Simulation summary

Compound & Symmetry & Theory & Formation energy [eV per atom] \\
\hline
Cu3Mg(OH)6Cl2 & P-3m1 & r2SCAN & -1.20 \\